Calculated properties

| formula | space group | system | theory | remark | result |
|---|---|---|---|---|---|
| Ge/Ti co-substituted Pca2₁ Hf₀.₅Zr₀.₅O₂ (Ge on 3.12% of cation sites, Ti on 3.12% of cation sites) | - | zero pressure, one Hf₁₅Zr₁₅GeTiO₆₄ SQS | DFT (LDA) | - | ε_r^S (static, mean) 24.4; ε_11^S (static, a = long axis) 20.8; ε_b at fixed strain (static) 26.9; clamped static relative permittivity along the polar axis c 25.3 |
| thermal ALD of Ir on Ir(111) from IrF6, then (CH3)2NNH2 | - | doses: 10 Pa for 2 s then 100 Pa for 10 s, with 5 s purges | a mean-field microkinetic model on RPBE//rev-vdW-DF2 (worse than guessing on published processes) | this model missed its lab check; no growth of Ir; that may be false, as this functional puts deposition too far uphill | net per-cycle Ir growth at 100 °C 0.00 atoms/nm²; net per-cycle Ir growth at 200 °C 0.00 atoms/nm²; net per-cycle Ir growth at 300 °C 0.00 atoms/nm² |
| In-Ga-Zn oxide (amorphous, 2:3:1 metal atomic ratio) | - | In atom (bonded to 6 O; 3.18 Å from the defect) at an O vacancy holding one H (charge -1; as H on metal; the missing O was bonded to 1 In and 2 Ga; nearest metals Ga at 1.8 Å, Ga at 1.8 Å, In at 2.1 Å, Ga at 3.6 Å and Ga at 3.6 Å) | DFT (r2SCAN) | not checked against measurements; a learned potential made the glass; it may ionize in a larger cell; metals trap two of the electrons, and in HSE06 such forms are almost never as stable as charge +1; without the cell's charged background, about 0.2 eV higher per unit of positive charge; with the core hole its sign may differ | In 1s binding energy shift in the initial-state approximation, relative to the In mean in the pristine film -0.45 eV; initial-state indium 1s core-electron binding energy minus that of the same atom without the defect 0.01 eV |
| ZnInGaO4 | R3m | Li on Ga's site, ordered model, charge -2, no free-carrier scattering, 1e20 defects/cm³ | r2SCAN + T-matrix and Boltzmann transport | this method missed its lab check on dopants that give free carriers; the defect's scattering is probably a little low; the real, disordered material conducts heat much less well | κ_L (⊥ c, 300 K) 23.2 W/m-K; c-axis lattice thermal conductivity κ_L at 300 K 16.8 W/m-K |